r2SCAN+rVV10 predicts that Sc4GeTe4 (space group C2/m) has a small-sphere absorption in water over the 400–700 nm range of 14 μm²/μm³ and a small-sphere absorption in water over the 700–1350 nm range of 3.0 μm²/μm³.